Simulation summary

Within r2SCAN+rVV10, the etch step (*O)3SiF + PF5(g) → (*O)2SiF2 + *OPF4 (PF5 breaking the Si-O back bond) on amorphous SiO2 with a surface OH density of 4.1 nm⁻² (site: Si, initial bonds: F 1.58 Å, O 1.60 Å, O 1.61 Å, O 1.63 Å, bond broken: 1.60 Å, cell area: 1.45 nm²) (remark: this method missed its lab check on barriers; one patch of a glass that a learned potential made; one site of one small amorphous model; the reference surface relaxed to a lower form; the surface is metastable, as it has a lower form) is found to have an activation energy Ea with respect to the adsorbed reactant state of 1.21 eV, a transition-state energy minus the sum of the isolated reactant energies of 0.75 eV, a reverse activation barrier of 0.74 eV and an overall Ea (max. rise from any state to a later state) of 1.21 eV.